DFT results

r2SCAN+rVV10 run on NaTlBa2Br6 [R3] finished: me* (∥ ab) = 1.0 m₀, electron effective mass along c = 3.9 m₀
r2SCAN+rVV10 run on KNa2DyCl6 [R3] finished: me* (∥ ab) = 8.2 m₀, electron effective mass along c = 13 m₀